Relaxed structures from a DFT study of O at the coincidence interface of Rh(111) with N-terminated WC-type TaN(0001)

They can include metastable forms and reference structures, such as a clean host or a free molecule. Learned potentials proposed many of the starting structures, and made any amorphous part.

A periodic cell (N52ORh96Ta39), relaxed in r2SCAN with the first 42 atoms held:
188
Lattice="10.7495 0 0 -5.3747 9.3093 0 -5.3747 3.1031 22.7178" pbc="T T T"
Ta 5.364 3.093 19.242
Ta -2.479 3.802 19.221
Ta 3.282 5.258 19.212
Ta -4.564 5.951 19.209
Ta -1.654 6.655 19.212
Ta 1.223 7.398 19.221
Ta -6.622 8.13 19.209
Ta -3.706 8.823 19.209
Ta -0.821 9.541 19.242
Ta -8.687 10.27 19.242
Ta -5.771 10.991 19.212
Ta -2.888 11.704 19.221
Ta 0.41 4.532 19.253
N -2.947 5.473 20.343
N 2.905 6.968 20.343
N -4.964 7.635 20.312
N -4.101 10.463 20.343
N -0.821 3.292 20.441
N 2.099 4.085 20.441
N -5.826 4.811 20.35
N -0.047 6.218 20.441
N -2.087 8.3 20.35
N 0.832 9.041 20.45
N -6.979 9.793 20.35
N -1.27 11.221 20.45
N -9.081 11.952 20.45
Rh 0.444 7.637 22.11
Rh -7.671 12.317 22.11
Rh -2.291 12.259 22.11
Rh 1.814 5.198 22.228
Rh -6.22 5.251 22.236
Rh -3.533 5.37 22.234
Rh -0.868 5.414 22.228
Rh -7.641 7.527 22.234
Rh -2.272 7.739 22.236
Rh -9.038 9.901 22.182
Rh -6.401 9.914 22.236
Rh -3.719 10.006 22.234
Rh -0.965 10.03 22.182
Rh -10.265 12.283 22.182
Rh -5.089 12.293 22.228
Rh -4.964 7.635 22.28
Rh 5.774 6.058 1.628
Rh -3.599 8.391 1.648
Rh 4.44 8.419 1.647
Rh 0.448 1.417 1.683
Rh 3.12 1.432 1.667
Rh 5.786 1.417 1.687
Rh 8.495 1.403 1.677
Rh -0.917 3.73 1.697
Rh 7.136 3.717 1.666
Rh 1.762 3.763 1.696
Rh 4.446 3.767 1.675
Rh -2.29 6.042 1.681
Rh 0.394 6.069 1.698
Rh 3.081 6.104 1.678
Rh -0.952 8.39 1.679
Rh 1.73 8.412 1.668
Rh -0.934 0.623 3.847
Rh -3.625 5.294 3.846
Rh 4.463 5.293 3.831
Rh -4.96 7.605 3.827
Rh 1.761 0.625 3.854
Rh 4.447 0.639 3.856
Rh 7.126 0.632 3.857
Rh -2.28 2.957 3.859
Rh 0.419 2.955 3.876
Rh 3.114 2.962 3.858
Rh 5.794 2.957 3.853
Rh -0.936 5.293 3.869
Rh 1.767 5.298 3.867
Rh -2.273 7.626 3.853
Rh 0.414 7.627 3.867
Rh 3.104 7.621 3.853
Rh -0.927 2.18 6.038
Rh 1.77 2.179 6.046
Rh -2.293 4.509 6.026
Rh 0.418 4.507 6.044
Rh 3.125 4.52 6.012
Rh 5.786 4.499 6.039
Rh -3.614 6.826 6.024
Rh -0.923 6.833 6.049
Rh 4.444 6.833 6.01
Rh -4.953 9.133 6.007
Rh 4.446 2.172 6.075
Rh 7.131 2.177 6.071
Rh 1.751 6.845 6.057
Rh -2.26 9.16 6.06
Rh 0.417 9.164 6.078
Rh 3.099 9.173 6.055
Rh 0.385 1.175 8.165
Rh 7.098 3.749 8.245
Rh -1.091 3.837 8.202
Rh 1.95 3.792 8.173
Rh 3.144 6.046 8.213
Rh -2.271 6.108 8.222
Rh 5.799 6.054 8.213
Rh 4.423 8.324 8.207
Rh -3.604 8.353 8.222
Rh 3.111 1.368 8.27
Rh 5.787 1.396 8.256
Rh 8.436 1.399 8.257
Rh 4.492 3.705 8.252
Rh 0.458 6.08 8.253
Rh -0.898 8.393 8.27
Rh 1.773 8.378 8.271
O 0.435 2.92 8.962
Rh 1.832 5.143 10.416
Rh 4.51 5.231 10.412
Rh -3.564 5.355 10.427
Rh -0.881 5.372 10.395
Rh 3.133 7.504 10.418
Rh -4.97 7.6 10.373
Rh -2.259 7.672 10.421
Rh -6.41 9.868 10.4
Rh -3.708 9.92 10.446
Rh 3.082 2.886 10.535
Rh -2.358 3.019 10.451
Rh 5.824 2.958 10.493
Rh 1.729 9.895 10.485
Rh -0.948 9.951 10.482
Rh 0.504 7.553 10.556
Rh 0.211 2.926 10.884
N 4.107 1.927 12.19
N 7.021 2.641 12.207
N 2.108 4.137 12.245
N -0.058 6.223 12.231
N 0.818 9.064 12.194
N 4.923 4.841 12.309
N -2.952 5.482 12.318
N 2.906 6.988 12.319
N -4.976 7.647 12.342
N -2.098 8.315 12.294
N -6.968 9.808 12.315
N -4.112 10.49 12.312
N -0.896 3.341 12.389
Ta 2.486 2.414 13.447
Ta 5.355 3.112 13.415
Ta 0.419 4.544 13.447
Ta -1.659 6.668 13.444
Ta 1.213 7.416 13.432
Ta -3.704 8.836 13.443
Ta -0.83 9.557 13.412
Ta 2.059 10.279 13.412
Ta -2.521 3.817 13.472
Ta 3.286 5.28 13.453
Ta -4.566 5.968 13.458
Ta -6.626 8.152 13.453
Ta -5.766 11.009 13.488
N -3.735 2.619 14.915
N 2.061 4.073 14.933
N 4.95 4.772 14.934
N -2.904 5.479 14.943
N -0.009 6.209 14.922
N 2.869 6.944 14.938
N -4.966 7.648 14.942
N -2.065 8.361 14.925
N 0.814 9.082 14.903
N -7.037 9.802 14.936
N -4.116 10.52 14.944
N -1.242 11.229 14.904
N -0.824 3.349 14.97
Ta 2.482 2.396 16.335
Ta 5.367 3.104 16.331
Ta -2.486 3.816 16.344
Ta 0.41 4.54 16.347
Ta 3.296 5.261 16.334
Ta -4.557 5.966 16.332
Ta -1.659 6.682 16.331
Ta 1.229 7.408 16.33
Ta -6.625 8.126 16.332
Ta -3.718 8.837 16.33
Ta -0.83 9.553 16.328
Ta 2.057 10.268 16.331
Ta -5.787 10.988 16.347
N 2.06 4.068 17.747
N 4.95 4.768 17.731
N -2.902 5.474 17.726
N -0.01 6.202 17.746
N 2.873 6.938 17.725
N -4.966 7.64 17.717
N -2.061 8.354 17.729
N -7.038 9.796 17.734
N -4.117 10.51 17.728
N -3.728 2.617 17.755
N -0.822 3.343 17.752
N 0.815 9.075 17.752
N -1.238 11.223 17.753

A periodic cell (N52ORh95Ta39), relaxed in r2SCAN with the first 42 atoms held:
187
Lattice="10.7495 0 0 -5.3747 9.3093 0 -5.3747 3.1031 22.7178" pbc="T T T"
Ta 5.364 3.093 19.242
Ta -2.479 3.802 19.221
Ta 3.282 5.258 19.212
Ta -4.564 5.951 19.209
Ta -1.654 6.655 19.212
Ta 1.223 7.398 19.221
Ta -6.622 8.13 19.209
Ta -3.706 8.823 19.209
Ta -0.821 9.541 19.242
Ta -8.687 10.27 19.242
Ta -5.771 10.991 19.212
Ta -2.888 11.704 19.221
Ta 0.41 4.532 19.253
N -2.947 5.473 20.343
N 2.905 6.968 20.343
N -4.964 7.635 20.312
N -4.101 10.463 20.343
N -0.821 3.292 20.441
N 2.099 4.085 20.441
N -5.826 4.811 20.35
N -0.047 6.218 20.441
N -2.087 8.3 20.35
N 0.832 9.041 20.45
N -6.979 9.793 20.35
N -1.27 11.221 20.45
N -9.081 11.952 20.45
Rh 0.444 7.637 22.11
Rh -7.671 12.317 22.11
Rh -2.291 12.259 22.11
Rh 1.814 5.198 22.228
Rh -6.22 5.251 22.236
Rh -3.533 5.37 22.234
Rh -0.868 5.414 22.228
Rh -7.641 7.527 22.234
Rh -2.272 7.739 22.236
Rh -9.038 9.901 22.182
Rh -6.401 9.914 22.236
Rh -3.719 10.006 22.234
Rh -0.965 10.03 22.182
Rh -10.265 12.283 22.182
Rh -5.089 12.293 22.228
Rh -4.964 7.635 22.28
Rh 8.507 1.447 1.686
Rh 0.462 1.464 1.691
Rh 3.138 1.484 1.677
Rh 5.8 1.46 1.69
Rh -0.908 3.774 1.705
Rh 1.779 3.805 1.703
Rh 4.463 3.814 1.681
Rh 7.145 3.763 1.675
Rh -2.28 6.089 1.692
Rh 0.408 6.109 1.702
Rh 3.1 6.146 1.687
Rh 5.788 6.111 1.66
Rh -3.586 8.445 1.661
Rh -0.938 8.434 1.687
Rh 1.749 8.451 1.669
Rh 4.458 8.465 1.657
Rh -0.906 0.709 3.865
Rh 1.788 0.719 3.867
Rh 4.475 0.712 3.873
Rh 7.155 0.706 3.86
Rh -2.256 3.034 3.877
Rh 0.437 3.037 3.886
Rh 3.132 3.046 3.885
Rh 5.816 3.035 3.865
Rh -3.597 5.366 3.871
Rh -0.911 5.367 3.887
Rh 1.787 5.372 3.883
Rh 4.479 5.365 3.861
Rh -4.932 7.697 3.859
Rh -2.248 7.701 3.866
Rh 0.443 7.694 3.869
Rh 3.133 7.697 3.866
Rh -3.584 6.937 6.043
Rh 4.478 6.94 6.045
Rh -0.899 2.291 6.074
Rh 1.792 2.289 6.068
Rh 4.472 2.278 6.081
Rh 7.156 2.284 6.076
Rh -2.242 4.604 6.075
Rh 0.45 4.616 6.077
Rh 3.131 4.609 6.065
Rh 5.812 4.599 6.061
Rh -0.886 6.936 6.062
Rh 1.799 6.946 6.074
Rh -4.929 9.275 6.071
Rh -2.239 9.267 6.062
Rh 0.445 9.27 6.068
Rh 3.132 9.277 6.065
Rh -2.201 6.224 8.235
Rh 5.857 6.152 8.208
Rh -3.558 8.526 8.221
Rh 1.806 8.534 8.25
Rh 4.456 8.485 8.193
Rh 3.116 1.536 8.277
Rh 5.821 1.528 8.257
Rh 0.432 1.565 8.251
Rh 8.493 1.557 8.263
Rh 4.478 3.81 8.274
Rh -0.905 3.908 8.277
Rh 1.789 3.889 8.311
Rh 7.178 3.866 8.272
Rh 0.527 6.226 8.28
Rh 3.183 6.155 8.265
Rh -0.868 8.537 8.266
O 4.036 8.292 10.105
Rh 4.657 5.311 10.393
Rh -3.473 5.481 10.41
Rh -0.755 5.6 10.428
Rh -4.856 7.681 10.387
Rh -2.214 7.819 10.406
Rh -3.665 10.103 10.404
Rh 5.889 3.068 10.481
Rh 0.371 3.205 10.454
Rh 0.563 7.864 10.465
Rh -0.948 10.149 10.507
Rh 1.79 10.109 10.451
Rh -6.323 10.17 10.486
Rh 2.989 3.143 10.558
Rh -2.204 3.203 10.553
Rh 2.136 5.778 10.627
N 4.117 1.863 12.236
N 7.015 2.584 12.195
N -0.854 3.252 12.224
N 2.064 3.973 12.236
N 0.803 8.995 12.19
N 4.917 4.778 12.305
N -2.973 5.453 12.324
N -0.094 6.103 12.268
N 2.845 6.843 12.256
N -5.006 7.588 12.342
N -2.134 8.26 12.324
N -7.03 9.716 12.294
N -4.107 10.412 12.319
Ta 2.477 2.334 13.44
Ta 5.359 3.058 13.419
Ta -2.508 3.755 13.433
Ta 0.39 4.459 13.425
Ta 3.25 5.202 13.434
Ta -1.676 6.607 13.445
Ta 1.197 7.332 13.403
Ta -6.684 8.064 13.431
Ta -0.841 9.492 13.413
Ta 2.036 10.216 13.411
Ta -5.809 10.927 13.431
Ta -4.594 5.914 13.457
Ta -3.75 8.781 13.459
N -3.742 2.584 14.906
N -0.844 3.293 14.915
N 2.042 4.019 14.926
N 4.934 4.734 14.932
N -2.914 5.436 14.936
N -0.026 6.155 14.924
N 2.845 6.884 14.922
N -4.992 7.603 14.938
N -2.076 8.32 14.933
N 0.798 9.034 14.901
N -7.062 9.755 14.923
N -4.144 10.469 14.935
N -1.245 11.187 14.914
Ta 2.47 2.36 16.331
Ta 5.36 3.073 16.33
Ta -2.496 3.784 16.33
Ta 0.396 4.503 16.334
Ta 3.283 5.224 16.328
Ta -4.568 5.933 16.33
Ta -1.669 6.648 16.33
Ta 1.215 7.371 16.322
Ta -6.641 8.09 16.321
Ta -3.733 8.803 16.33
Ta -0.84 9.52 16.328
Ta 2.047 10.235 16.326
Ta -5.802 10.951 16.327
N -0.83 3.32 17.742
N 2.052 4.047 17.744
N 4.942 4.747 17.73
N -2.909 5.45 17.724
N -0.016 6.178 17.742
N 2.864 6.915 17.72
N -4.977 7.618 17.715
N -2.068 8.333 17.73
N -7.045 9.774 17.727
N -4.128 10.49 17.723
N -3.731 2.599 17.752
N 0.809 9.054 17.75
N -1.244 11.204 17.753

A periodic cell (N52ORh96Ta39), relaxed in r2SCAN with the first 42 atoms held:
188
Lattice="10.7495 0 0 -5.3747 9.3093 0 -5.3747 3.1031 22.7178" pbc="T T T"
Ta 5.364 3.093 19.242
Ta -2.479 3.802 19.221
Ta 3.282 5.258 19.212
Ta -4.564 5.951 19.209
Ta -1.654 6.655 19.212
Ta 1.223 7.398 19.221
Ta -6.622 8.13 19.209
Ta -3.706 8.823 19.209
Ta -0.821 9.541 19.242
Ta -8.687 10.27 19.242
Ta -5.771 10.991 19.212
Ta -2.888 11.704 19.221
Ta 0.41 4.532 19.253
N -2.947 5.473 20.343
N 2.905 6.968 20.343
N -4.964 7.635 20.312
N -4.101 10.463 20.343
N -0.821 3.292 20.441
N 2.099 4.085 20.441
N -5.826 4.811 20.35
N -0.047 6.218 20.441
N -2.087 8.3 20.35
N 0.832 9.041 20.45
N -6.979 9.793 20.35
N -1.27 11.221 20.45
N -9.081 11.952 20.45
Rh 0.444 7.637 22.11
Rh -7.671 12.317 22.11
Rh -2.291 12.259 22.11
Rh 1.814 5.198 22.228
Rh -6.22 5.251 22.236
Rh -3.533 5.37 22.234
Rh -0.868 5.414 22.228
Rh -7.641 7.527 22.234
Rh -2.272 7.739 22.236
Rh -9.038 9.901 22.182
Rh -6.401 9.914 22.236
Rh -3.719 10.006 22.234
Rh -0.965 10.03 22.182
Rh -10.265 12.283 22.182
Rh -5.089 12.293 22.228
Rh -4.964 7.635 22.28
Rh 5.762 6.071 1.649
Rh -3.61 8.402 1.647
Rh 4.433 8.428 1.647
Rh 0.433 1.428 1.677
Rh 3.113 1.444 1.666
Rh 5.78 1.429 1.684
Rh 8.488 1.413 1.672
Rh -0.928 3.735 1.693
Rh 7.124 3.73 1.668
Rh 1.753 3.773 1.698
Rh 4.436 3.78 1.679
Rh -2.304 6.053 1.682
Rh 0.385 6.078 1.696
Rh 3.074 6.113 1.684
Rh -0.962 8.399 1.674
Rh 1.725 8.42 1.667
Rh -0.947 0.647 3.849
Rh 1.739 0.65 3.839
Rh 4.432 0.662 3.846
Rh 7.12 0.654 3.844
Rh -4.975 7.635 3.841
Rh -2.294 7.639 3.842
Rh -2.294 2.976 3.866
Rh 0.401 2.974 3.876
Rh 3.096 2.977 3.865
Rh 5.777 2.979 3.856
Rh -3.639 5.309 3.859
Rh -0.952 5.303 3.859
Rh 1.751 5.312 3.874
Rh 4.441 5.306 3.856
Rh 0.403 7.641 3.856
Rh 3.095 7.637 3.858
Rh 1.747 2.202 6.05
Rh 0.397 4.526 6.042
Rh 3.084 4.528 6.046
Rh -0.947 6.844 6.015
Rh -3.639 6.852 6.04
Rh 4.424 6.866 6.035
Rh -4.974 9.195 6.028
Rh -2.299 9.191 6.016
Rh 0.421 9.204 6.028
Rh 3.09 9.203 6.045
Rh -0.951 2.207 6.053
Rh 4.429 2.195 6.08
Rh 7.115 2.206 6.067
Rh -2.297 4.52 6.05
Rh 5.762 4.523 6.058
Rh 1.739 6.87 6.058
Rh -0.931 8.411 8.05
Rh 0.347 1.419 8.225
Rh 1.723 3.716 8.225
Rh -0.986 3.781 8.237
Rh -2.289 6.103 8.218
Rh 0.434 6.082 8.222
Rh 3.116 6.057 8.218
Rh 5.773 6.077 8.221
Rh -3.652 8.419 8.213
Rh 4.422 8.403 8.22
Rh 3.062 1.427 8.273
Rh 5.772 1.435 8.259
Rh 8.419 1.433 8.269
Rh 4.426 3.719 8.263
Rh 7.109 3.77 8.256
Rh 1.766 8.401 8.276
O -0.834 8.425 9.999
Rh 0.258 2.993 10.4
Rh 1.81 5.197 10.356
Rh 4.481 5.229 10.414
Rh -3.608 5.346 10.425
Rh -0.894 5.41 10.388
Rh 3.192 7.531 10.443
Rh -5.005 7.648 10.377
Rh -6.419 9.929 10.409
Rh -3.752 9.987 10.416
Rh 2.91 2.968 10.526
Rh 5.85 3.024 10.485
Rh -2.302 3.074 10.539
Rh -2.501 7.627 10.522
Rh 1.691 9.921 10.522
Rh 0.723 7.448 10.606
Rh -0.996 10.236 10.596
N 7.042 2.635 12.21
N -0.815 3.275 12.22
N 2.113 4.08 12.218
N -0.051 6.213 12.237
N 0.857 9.077 12.241
N 4.119 1.93 12.27
N 4.93 4.823 12.304
N -2.958 5.478 12.314
N 2.927 6.962 12.327
N -2.105 8.306 12.345
N -6.966 9.781 12.31
N -4.093 10.453 12.325
N -4.962 7.637 12.353
Ta 2.487 2.398 13.448
Ta 5.381 3.105 13.432
Ta -2.466 3.805 13.432
Ta 0.415 4.53 13.403
Ta 3.279 5.255 13.45
Ta 1.227 7.4 13.446
Ta -0.808 9.538 13.444
Ta 2.079 10.274 13.432
Ta -5.762 10.994 13.446
Ta -4.561 5.948 13.458
Ta -1.644 6.655 13.454
Ta -6.621 8.135 13.461
Ta -3.704 8.824 13.473
N -3.716 2.618 14.913
N -0.816 3.34 14.918
N 2.062 4.064 14.921
N 4.958 4.762 14.933
N -2.893 5.466 14.938
N -0.004 6.196 14.924
N 2.877 6.93 14.94
N -4.962 7.636 14.95
N -2.052 8.35 14.948
N 0.825 9.071 14.921
N -7.032 9.794 14.937
N -4.115 10.509 14.944
N -1.229 11.222 14.922
Ta 2.486 2.389 16.335
Ta 5.376 3.098 16.336
Ta -2.478 3.81 16.331
Ta 0.414 4.532 16.331
Ta 3.3 5.252 16.332
Ta -4.55 5.958 16.333
Ta -1.653 6.672 16.335
Ta 1.234 7.398 16.336
Ta -6.62 8.118 16.334
Ta -3.713 8.829 16.338
Ta -0.823 9.547 16.34
Ta 2.066 10.263 16.336
Ta -5.782 10.982 16.332
N -0.818 3.339 17.743
N 2.061 4.064 17.744
N 4.953 4.764 17.732
N -2.898 5.465 17.725
N -0.006 6.193 17.744
N 2.877 6.931 17.726
N -4.962 7.635 17.719
N -2.057 8.348 17.735
N -7.031 9.794 17.732
N -4.116 10.508 17.726
N -3.721 2.616 17.755
N 0.82 9.07 17.756
N -1.235 11.221 17.756

A periodic cell (N52ORh96Ta39), relaxed in r2SCAN with the first 42 atoms held:
188
Lattice="10.7495 0 0 -5.3747 9.3093 0 -5.3747 3.1031 22.7178" pbc="T T T"
Ta 5.364 3.093 19.242
Ta -2.479 3.802 19.221
Ta 3.282 5.258 19.212
Ta -4.564 5.951 19.209
Ta -1.654 6.655 19.212
Ta 1.223 7.398 19.221
Ta -6.622 8.13 19.209
Ta -3.706 8.823 19.209
Ta -0.821 9.541 19.242
Ta -8.687 10.27 19.242
Ta -5.771 10.991 19.212
Ta -2.888 11.704 19.221
Ta 0.41 4.532 19.253
N -2.947 5.473 20.343
N 2.905 6.968 20.343
N -4.964 7.635 20.312
N -4.101 10.463 20.343
N -0.821 3.292 20.441
N 2.099 4.085 20.441
N -5.826 4.811 20.35
N -0.047 6.218 20.441
N -2.087 8.3 20.35
N 0.832 9.041 20.45
N -6.979 9.793 20.35
N -1.27 11.221 20.45
N -9.081 11.952 20.45
Rh 0.444 7.637 22.11
Rh -7.671 12.317 22.11
Rh -2.291 12.259 22.11
Rh 1.814 5.198 22.228
Rh -6.22 5.251 22.236
Rh -3.533 5.37 22.234
Rh -0.868 5.414 22.228
Rh -7.641 7.527 22.234
Rh -2.272 7.739 22.236
Rh -9.038 9.901 22.182
Rh -6.401 9.914 22.236
Rh -3.719 10.006 22.234
Rh -0.965 10.03 22.182
Rh -10.265 12.283 22.182
Rh -5.089 12.293 22.228
Rh -4.964 7.635 22.28
Rh 5.787 6.059 1.649
Rh 0.459 1.413 1.684
Rh 3.132 1.431 1.665
Rh 5.798 1.416 1.683
Rh 8.508 1.399 1.674
Rh -0.901 3.731 1.695
Rh 7.148 3.715 1.667
Rh 1.77 3.767 1.695
Rh 4.459 3.771 1.676
Rh -2.28 6.04 1.683
Rh 0.406 6.064 1.696
Rh 3.098 6.104 1.684
Rh -3.587 8.39 1.651
Rh -0.941 8.386 1.679
Rh 1.744 8.408 1.666
Rh 4.456 8.415 1.651
Rh 4.463 0.637 3.85
Rh 7.152 0.626 3.848
Rh -2.251 2.952 3.846
Rh 3.127 2.964 3.846
Rh 5.816 2.96 3.847
Rh 4.478 5.289 3.85
Rh -4.936 7.612 3.85
Rh -0.91 0.621 3.852
Rh 1.782 0.624 3.859
Rh 0.442 2.951 3.879
Rh -3.598 5.287 3.856
Rh -0.912 5.286 3.878
Rh 1.785 5.296 3.88
Rh -2.255 7.619 3.853
Rh 0.435 7.617 3.854
Rh 3.13 7.618 3.86
Rh -0.898 2.174 6.045
Rh 1.801 2.177 6.041
Rh 4.468 2.183 6.035
Rh 7.175 2.177 6.037
Rh -2.242 4.486 6.04
Rh 3.126 4.506 6.043
Rh -3.584 6.816 6.035
Rh -0.895 6.822 6.048
Rh 4.472 6.84 6.038
Rh 0.443 9.139 6.038
Rh -4.918 9.16 6.04
Rh 0.448 4.502 6.063
Rh 5.809 4.495 6.051
Rh 1.783 6.839 6.056
Rh -2.226 9.151 6.065
Rh 3.13 9.171 6.062
Rh 5.823 1.381 8.074
Rh 0.444 1.377 8.212
Rh -0.908 3.737 8.226
Rh 1.82 3.677 8.234
Rh 7.177 3.734 8.248
Rh 3.164 6.031 8.227
Rh 5.829 6.045 8.213
Rh -2.222 6.056 8.213
Rh 0.506 6.056 8.246
Rh -3.577 8.364 8.218
Rh 4.475 8.373 8.217
Rh 3.14 1.361 8.259
Rh 8.495 1.405 8.286
Rh 4.489 3.702 8.255
Rh -0.875 8.367 8.283
Rh 1.814 8.369 8.281
O 0.423 10.598 10.021
Rh 0.398 2.942 10.35
Rh 1.906 5.111 10.429
Rh -3.504 5.327 10.396
Rh -0.785 5.326 10.394
Rh 4.526 5.283 10.415
Rh -2.26 7.511 10.378
Rh 3.17 7.49 10.415
Rh -4.924 7.59 10.377
Rh -6.198 9.932 10.377
Rh -3.673 9.934 10.422
Rh 3.176 2.832 10.493
Rh -2.187 3.064 10.529
Rh 0.549 7.519 10.531
Rh 5.879 3.165 10.565
Rh 2.061 9.853 10.748
Rh -1.093 9.675 10.756
N 4.06 1.932 12.25
N -0.875 3.292 12.216
N -0.08 6.249 12.208
N -2.103 8.417 12.24
N -7.09 9.751 12.236
N 6.991 2.682 12.27
N 2.05 4.144 12.257
N 4.919 4.852 12.319
N -2.974 5.491 12.314
N 2.881 6.978 12.317
N -4.994 7.649 12.344
N 0.847 9.063 12.29
N -4.125 10.494 12.294
Ta 2.444 2.427 13.44
Ta 5.327 3.114 13.44
Ta -2.497 3.822 13.442
Ta 0.361 4.545 13.398
Ta 3.255 5.273 13.449
Ta -1.68 6.702 13.424
Ta -3.734 8.85 13.446
Ta -5.811 10.987 13.42
Ta -4.573 5.977 13.46
Ta 1.194 7.403 13.451
Ta -6.647 8.147 13.457
Ta -0.835 9.567 13.476
Ta 2.032 10.3 13.477
N -3.746 2.631 14.936
N -0.842 3.343 14.914
N 2.036 4.079 14.925
N 4.935 4.775 14.938
N -2.912 5.487 14.933
N -0.038 6.21 14.913
N 2.854 6.939 14.937
N -4.979 7.651 14.944
N -2.078 8.368 14.923
N 0.8 9.085 14.942
N -7.052 9.803 14.925
N -4.145 10.522 14.925
N -1.258 11.234 14.93
Ta 2.465 2.399 16.333
Ta 5.357 3.11 16.342
Ta -2.495 3.82 16.334
Ta 0.394 4.541 16.328
Ta 3.283 5.261 16.333
Ta -4.566 5.969 16.331
Ta -1.671 6.684 16.326
Ta 1.216 7.406 16.338
Ta -6.635 8.127 16.33
Ta -3.732 8.84 16.327
Ta -0.843 9.556 16.348
Ta 2.049 10.273 16.349
Ta -5.799 10.99 16.324
N -0.828 3.343 17.741
N 2.049 4.07 17.743
N 4.942 4.772 17.733
N -2.908 5.474 17.724
N -0.019 6.199 17.742
N 2.867 6.938 17.726
N -4.973 7.642 17.716
N -2.071 8.352 17.732
N -7.039 9.799 17.733
N -4.128 10.514 17.722
N -3.732 2.624 17.758
N 0.809 9.075 17.76
N -1.248 11.228 17.758
